DFT results

| Crystal | System | Method | Remark | Result |
|---|---|---|---|---|
| (101) surface of α-cristobalite SiO2 with 4.9 Q³ silanols/nm² | band of the symmetric C-H stretch of CH3 bonded to N (4 modes per cell) at the reacting site after the step O-H* + HfCp(NMe2)3 → O-Hf(C5H5)(NMe2)2* + HNMe2, in-plane cell area of 1.6 nm² | GGA-PBEsol | not checked against measurements; the product may have lower forms; rough, from few k-points | infrared intensity per cell, sum of the two in-plane polarizations 210 km/mol |
| clean Si(111)-2×2 with adatoms | band of the wag of SiH2 bonded to Cl and Si (one mode per cell) at the reacting site after the step SiH2Cl2(g) → SiH2Cl* + Cl* (at an adatom and the nearest rest atom (bare Si and bare Si)), in-plane cell area of 1.5 nm² | GGA-PBEsol | not checked against measurements; the product may have lower forms | out-of-plane IR intensity per cell 49 km/mol |